Computed values

| formula | space group | theory | remark | result |
|---|---|---|---|---|
| ordered Zr0.5Ti0.5Si | P2_1/m | PET-OMAD-S (machine-learned potential) | without LO-TO splitting | top optical phonon 421 cm-1 |
| β-quartz GeO2 | P6222 | PBE | doubtful | hole mass (harmonic mean over directions) 3.636 m_e |